Computed values

monoclinic C12H8O2N4 in C2/m / r²SCAN+rVV10 / calculated electronic band gap 1.30 eV
Ca2Fe3Al9 in C2/c / DFT-r2SCAN / g(E_F) 0.48 per eV per atom